Si(111) surface covered with adsorbed hydrogen, reaction GaCl3(g) + H* → GaCl2* + HCl(g) (exchange with a surface group; the two bonds swap partners) at a surface Si atom, 1.15 nm² slab cell
functional: ωB97M-V//r2SCAN+rVV10 with a CCSD(T) cluster correction
remark: not checked against measurements
energy of adsorption before reaction, with negative values for bound states: -0.55 eV
reaction energy from separated reactants to separated products: 0.18 eV
reaction energy from separated reactants to adsorbed products, before desorption: -0.07 eV
energy cost of desorbing the gaseous product from the surface: 0.25 eV

SiO2(101) surface (α-cristobalite) bearing 4.9 OH/nm² as single silanols, reaction O-SiCl3* + H → O-SiCl2* + HCl (ligand's removal by a hydrogen atom; following O-H* + SiCl4 → O-SiCl3* + HCl; the grafted Si is bonded to one O of the surface), 1.63 nm² slab cell
functional: ωB97M-V//r2SCAN+rVV10 with a CCSD(T) cluster correction
remark: not checked against measurements
energy of adsorption before reaction, with negative values for bound states: 0.01 eV
reaction energy from separated reactants to separated products: 0.35 eV
reaction energy from separated reactants to adsorbed products, before desorption: 0.06 eV
energy cost of desorbing the gaseous product from the surface: 0.29 eV